First-principles data

monoclinic HfO2 [P21/c], Ru on Hf's site, net spin 0 μB at charge -2 and 1 μB at charge -3; DFT-HSE06 (remark: a lower electronic state was found; one charge is never the lowest (negative U); from an extrapolated curve; such values missed their lab check); relaxation energy (charge -3, from the geometry of charge -2): 2.16 eV